Computed values

- InAlP2 (space group Cm): PET-MAD-S 1.6 (machine-learned potential) E_f -0.53 eV/atom
- Cu₂V₆CO (space group P4/mmm), +3% biaxial (001) strain at constant perpendicular cell length: DFT (PBE) mean nearest-neighbour distance 2.154 Å, smallest first-neighbour distance of oxygen 1.958 Å, maximum distance from O to its first-shell neighbors 2.022 Å
- NbTa₂C₃ (space group I4/mmm): DFT (PBE) wavenumber of the lowest-lying optical phonon at the Brillouin zone centre (negative if imaginary) 132.4 cm⁻¹
- Mo₄S₅Se₃ (space group Pm), Pm-type order, 55% pairs of dissimilar atoms: GFN1-xTB (tight binding) (remark: doubtful: it relaxed to a cell whose proportions differ from the given one's by over 8%) E_rel (reference: Pm ordering, 50% unlike pairs) -1.799 meV atom⁻¹